Within r²SCAN+rVV10, CsBiO3 (space group Fd-3m) is found to have a density of 7.19 g/cm³, an energy above competing phases of 56 meV/atom and a cohesive energy of 3.62 eV/atom.